First-principles data

formula; symmetry; system; theory; remark; result
RhCo2Ni3Al6; Amm2; -; r2SCAN; -; density of states within about 0.4 eV of the Fermi level 0.477 states/eV per atom
MoIr5; No. 38; -; r2SCAN; -; density of states within about 0.4 eV of the Fermi level 0.782 states/eV per atom
Ta2Nb2Ru; No. 139; Ti substituting for Ta, 1 in 10; HSE06; -; density of states within about 0.4 eV of the Fermi level 0.514 states/eV per atom
Ba2Mg4Sn3Bi; No. 115; neutral Sn monovacancy (5-fold site), 30-atom cell; r2SCAN; doubtful; density of states within about 0.4 eV of the Fermi level 0.276 states/eV per atom
CrCoAl5; P4/mmm; neutral Cr vacancy, 28-atom cell; PBEsol; -; "density of states within about 0.4 eV of the Fermi level 0.445 states/eV per atom; spin polarisation near the Fermi level 7.12 %; net spin moment of the cell 6.491 μB; largest spin moment on one atom 2.337 μB"
ZrIrIn5; P4/mmm; Y substituting for Zr, 1 in 4; HSE06; -; density of states within about 0.4 eV of the Fermi level 0.328 states/eV per atom
WCrFe; No. 74; Nb substituting for W, 1 in 12; HISS; doubtful: the cells may differ in a second way, such as a distortion that only some of them made, so their differences needn't come from the stated change; density of states within about 0.4 eV of the Fermi level 0.520 states/eV per atom
ZnSnBi2; No. 122; -; N12; -; density of states within about 0.4 eV of the Fermi level 0.158 states/eV per atom
NiAu4Cu2; No. 139; -; LDA; -; density of states within about 0.4 eV of the Fermi level 0.482 states/eV per atom
Mg5PdIn2; No. 139; -; r2SCAN; -; "density of states within about 0.4 eV of the Fermi level 0.359 states/eV per atom; shear modulus (Hill average) 21.98 GPa; Young's modulus (Hill average) 58.63 GPa; Poisson's ratio (Hill average) 0.334; longitudinal speed of sound in a polycrystal 4.319 km/s; transverse speed of sound in a polycrystal 2.157 km/s"
A15 Mo3Ge; -; -; LDA; -; density of states within about 0.4 eV of the Fermi level 0.507 states/eV per atom
Fe2NiAs; No. 139; -; PBEsol; -; "density of states within about 0.4 eV of the Fermi level 0.874 states/eV per atom; spin polarisation near the Fermi level -38.65 %; largest spin moment on one atom 2.365 μB"
Zr2Fe3Ni; No. 194; neutral Zr monovacancy, 36-atom cell; PBEsol; doubtful; "density of states within about 0.4 eV of the Fermi level 1.049 states/eV per atom; spin polarisation near the Fermi level 0.85 %; net spin moment of the cell 0.673 μB; largest spin moment on one atom 1.675 μB"
TiMo2Si2C5; P3m1; neutral C vacancy (site 1 of 5), 40-atom cell; r2SCAN+SOC; -; density of states within about 0.4 eV of the Fermi level 0.473 states/eV per atom
YRh4CuGa2; No. 123; neutral Rh antisite on the Ga site (8-fold site), 32-atom cell; r2SCAN; -; density of states within about 0.4 eV of the Fermi level 0.693 states/eV per atom
ZrPd6Ga; No. 123; neutral Pd antisite on the Ga site, 32-atom cell; HSE06; -; density of states within about 0.4 eV of the Fermi level 0.343 states/eV per atom
HfPd5Al; No. 123; Ti substituting for Hf, 25% Ti; optB88-vdW; -; density of states within about 0.4 eV of the Fermi level 0.216 states/eV per atom
La2Pd4AuSb3; P-4m2; neutral Au interstitial, 30-atom cell; WC; -; density of states within about 0.4 eV of the Fermi level 0.443 states/eV per atom
Sr3Zr2RuO9; P4/mmm; -; r2SCAN; -; "density of states within about 0.4 eV of the Fermi level 0.134 states/eV per atom; spin polarisation near the Fermi level -82.06 %; largest spin moment on one atom 1.265 μB"
CaMg5Sc4; No. 123; La substituting for Sc (next to 8 Mg and 6 Sc), 1 in 16; rev-vdW-DF2; -; density of states within about 0.4 eV of the Fermi level 1.025 states/eV per atom
Ti3In; No. 221; neutral Ti antisite on the In site, 32-atom cell; MS-B86bl; -; density of states within about 0.4 eV of the Fermi level 1.285 states/eV per atom
Ta2Co3Au2; No. 166; neutral Au monovacancy, 28-atom cell; r2SCAN+rVV10; doubtful: the cells may be in different spin or electronic states, so their differences needn't come from the stated change; density of states within about 0.4 eV of the Fermi level 0.538 states/eV per atom
Rh2NiZn3; P-3m1; Ga substituting for Zn (next to 1 Ni, 7 Rh and 6 Zn), 1 in 18; PBEsol; -; density of states within about 0.4 eV of the Fermi level 0.463 states/eV per atom
ZrCu4Al8; No. 71; neutral Cu monovacancy, 26-atom cell; OFR2; -; density of states within about 0.4 eV of the Fermi level 0.334 states/eV per atom